Simulation summary

Crystal & Symmetry & System & Theory & Remark & Surface energy per unit area [J/m2] & lab value \\
\hline
Rb2S4Te & C2/m & (22-1) surface plane & r2SCAN+rVV10 & - & 0.33 & - \\
BCoFe & Fmmm & (101) surface plane & r2SCAN meta-GGA & - & 2.68 & - \\
Y3AlO6 & Cmc21 & (110) surface & r2SCAN meta-GGA & - & 1.14 & - \\
NaO6SbSr3 & R-3c & (11-20) surface plane & r2SCAN meta-GGA & - & 1.02 & - \\
Cu2Sc & I4/mmm & (112) surface plane & r2SCAN meta-GGA & - & 1.54 & - \\
mullite-type Al5BO9 & - & (001) surface plane & r2SCAN+rVV10 & may be polar & 1.50 & - \\
BMoTi & Cmcm & (010) surface plane & r2SCAN meta-GGA & - & 2.75 & - \\
CoHf2In & Fm-3m & (331) surface plane & r2SCAN meta-GGA & - & 1.59 & - \\
D019 Co3Pt & - & (10-10) surface plane & r2SCAN meta-GGA & - & 2.09 & - \\
Cu2Ta & P6/mmm & (21-30) surface plane & r2SCAN meta-GGA & - & 2.54 & - \\
ordered PbZr0.2Ti0.8O3 & Cmm2 & (010) surface plane & r2SCAN+rVV10 & - & 1.35 & - \\
Co5GaMn4 & P4/mmm & (102) surface plane & r2SCAN meta-GGA & - & 2.18 & - \\
AgPF6 & Fm-3m & (111) surface & r2SCAN+rVV10 & may be polar & 0.81 & - \\
cubic AsIn & F-43m & (110) surface plane & r2SCAN+rVV10 & - & 0.69 & surface energy = 0.43 J/m² (single crystal, (110) face, indentation) \\
LaNi4Si & Cmmm & (041) surface, no spin & r2SCAN meta-GGA & - & 1.63 & - \\
GdPdZn & P-62m & (20-21) surface plane & r2SCAN meta-GGA & - & 1.18 & - \\